Calculations on La2Ni2Si [Cmcm] with DFT-PBEsol yield a magnetic moment of 0.0 μB/atom.
Calculations on Pr2Ti3O9 [Imma] with DFT-r2SCAN (remark: 4f moments left out) yield a magnetic moment of 0.0 μB/atom.